Simulation summary

| compound | space group | system | theory | remark | oxygen-17 quadrupole coupling constant (QCC) [MHz] | Voronoi spin population of the atom [electrons] |
|---|---|---|---|---|---|---|
| m-hafnium oxide | - | Mg$_{Hf}$–S$_{O}$ center, charge -1, spin 1/2, on the O site with 3 Hf at a mean 2.08 Å, about C1 symmetry, nucleus: O with 4 Hf at 2.14 to 2.23 Å, 2.9 Å from the atom with the most spin | r2SCAN on HSE06 geometries | this charge is never the stable one | -0.60 | 0.035 |
| α-Al2O3 | R-3c | Ga on Al's site next to a vacancy of O, charge +1, spin 1/2, about C1 symmetry, nucleus: O with 3 Al at 1.84 to 1.97 Å and 1 Ga at 1.90 Å, 1.9 Å from the atom with the most spin | r2SCAN on HSE06 geometries | this charge is never the stable one | 2.84 | 0.033 |